Simulation summary

Formula	Space group	System	Functional	Remark	Magnetic moment [Bohr magnetons per atom]
MnFe4Pd2Ni	#123	-	DFT-r2SCAN	-	2.1
CrNi5Cu2	#139	-	BEEF-vdW	-	0.2
KMoOsO6	P312	on the lattice of KCrOsO6	DFT-r2SCAN	doubtful: two programs disagree under PBEsol	0.3
LuY2Fe9	#166	-	DFT-r2SCAN	-	1.5
CrFeIr2	#10	-	optB88-vdW	-	0.3
FeIr2	#164	parallel spin configuration	DFT-HSE06	-	1.1
MgVI4	C2/m	spins up-up-down	DFT (LDA)	-	0.2
Fe3Ni	#71	fixed Fe3Pt cell	mBEEF	-	2.4